Computed values

With ωB97M(2) with measured sublimation enthalpies and rev-vdW-DF2's formation energy of the solid, we obtain for the reaction TaF5(g) + 13/2 SiH2I2(g) → TaSi2(s) + 5/4 SiF4(g) + 13/4 SiI4(g) + 13/2 H2(g) (remark: the same calculation in ωB97M-V missed its lab check) a Δ_rH(298 K) of -3.14 eV. With r2SCAN+rVV10, we obtain for the (010) face of ZrO₂ in the polar o-phase (Pca2_1) (polar axis c, with water at a chemical potential of -1.0 eV from a free molecule's energy at 0 K, lowest termination found) (remark: not checked against measurements) a water coverage of 7.5 H2O per nm². Calculations on a C atom (in C4H12NSi; bonded to 3 H and N; one of 2 alike) of the adsorbed product of the step SiMe2(NMe2)2 → SiMe2(NMe2)* + NMe2* on clean TiN(100) surface (coverage 0.86 per nm²) with r2SCAN on r2SCAN+rVV10 geometries (remark: the product may have lower forms) yield a Bader effective charge of carbon in the ground state of 0.33 e. Calculations on the reaction [C6H4N3]* + MoCl5 → Cl* + [C6H4N3]MoCl4 at a full inhibitor layer of benzotriazole (bound by benzotriazole + OH* → C6H4N3* + H2O; 3.6 per nm²) on amorphous Al₂O₃ with 7.2×10¹⁴ OH/cm² (1.11 nm² cell, gas at 10 Pa) with transition-state theory on HSE06-D3(BJ)//r2SCAN+rVV10 (remark: not checked against measurements; from a constrained structure, not a true saddle; one patch of a glass that a learned potential made; the slab has a lower form; with estimated vibrations) yield a common logarithm of the net per-site reaction rate in s⁻¹ at 250 °C, competition from other reactions ignored of -20.2, a common logarithm of the net per-site reaction rate in s⁻¹ at 400 °C, competition from other reactions ignored of -16.2 and a common logarithm of the net per-site reaction rate in s⁻¹ at 550 °C, competition from other reactions ignored of -13.7. Calculations on one NH3 molecule in Si₃₀C₁₀O₅₅H₃₀ model of organosilicate glass (SiCOH) with a methyl-to-silicon ratio of 1:3 (at one cell's bottleneck, in a ring of 13 Si and 13 O atoms, centred 1.11 Å from the nearest atom of the undisturbed glass, closest contact H to H 2.08 Å) with r2SCAN on r2SCAN+rVV10 geometries (remark: not checked against measurements; the glass is a bond-switching model; a lower path may be missing; the top is approximate, as no saddle converged) yield a percolation barrier for permeation through the glass, measured from the free gas of 0.46 eV and an activation energy for diffusion, from the most stable site to the top of the easiest path through the glass of 0.78 eV. With ωB97M-V//ωB97X-D3(BJ), we obtain for gaseous InH(OtBu) (name: (tert-butoxo)hydridoindium) a cation relaxation energy (E_relaxed − E_neutral geometry) of -1.06 eV and an anion energy change on optimisation from the neutral molecule's geometry of -0.47 eV. Calculations on the gas-phase dissociation RhF(CO)2 → RhF(CO) + CO with PBE0-D3(BJ)//ωB97X-D3(BJ) (remark: not checked against measurements; a ground state's spin is unsure) yield an energy required to break the bond at T = 0 K of 1.93 eV. Calculations on the reaction SnH4(g) → SnH3* + H* (dissociative adsorption; SnH3 goes to the Si adatom and H to the Si rest atom) at an adatom and the nearest rest atom (bare Si and bare Si) on bare Si(111)-(2×2) surface with adatoms (1.54 nm² cell) with transition-state theory on HSE06-D3(BJ)//r2SCAN+rVV10 (remark: r2SCAN+rVV10 missed its lab check on barriers; a barrierless path may exist; a lower path may exist) yield a common logarithm of the rate constant in s⁻¹ for the adsorbed reactant to cross the barrier at 800 °C of 11.0 and a common logarithm of the rate constant in s⁻¹ for the adsorbed reactant to cross the barrier at 1000 °C of 11.0.